1. low-density a-InGaZnO<sub>4</sub> model with ρ = 5.24 g·cm⁻³, In atom (bonded to 5 O at 2.08 to 2.30 Å), defect-free, quenched sample 5: LAK on r²SCAN geometries (remark: such values missed their lab check, which had only other elements; a learned potential made the glass) quadrupole coupling C_Q of ¹¹⁵In -192 MHz